First-principles data

Cr at the Σ17 (530)[001] symmetric tilt grain boundary in bcc Mo (one solute atom per 0.87 nm²) was studied in DFT-PBEsol (remark: the same calculation in r2SCAN missed its lab check), where its segregation energy from a substitutional site in bulk Mo (negative if bound) (most stable site) equals -0.41 eV.